First-principles data

a free-standing (101) film of 5 cation layers cut from tetragonal (P42/nmc) HfO2, indexed on a 3.6 × 3.6 × 5.2 Å cell, 2×1 cell, bare
functional: one-shot HSE06 on r2SCAN+rVV10 orbitals and geometries
remark: not checked against measurements; the k-mesh can miss a band edge
bulk-referenced electron affinity (average of the two surfaces): 2.04 eV